Computed values

HSE06 hybrid DFT gives TaVMn [Imma, No. 74] a bulk modulus of 247 GPa. r2SCAN meta-GGA predicts that AgGeP [R3m, No. 160] has a lowest optical phonon at the zone centre (negative if imaginary) of 69.55 cm⁻¹. rev-vdW-DF2 gives CaZr2Ni2 [I4/mmm, No. 139] a density of states within about 0.2 eV of the Fermi level of 0.605 states/eV per atom. HSE06 hybrid DFT predicts that Zn4SSeTe2 [P3m1, No. 156] has a mean electron mass of 0.16 electron masses.